Computed values

K$_{5}$H$_{4}$F (Immm), (100) slab, film 7.8 angstroms in thickness
functional: DFT-HSE06
ionization energy: 4.09 eV

HfGe$_{2}$BiO$_{8}$, (100)-oriented film, thickness t ≈ 10 Å
functional: mBEEF
density of states N(E) averaged over approximately E$_{F}$ ± 0.2 eV: 0.199 states/eV per atom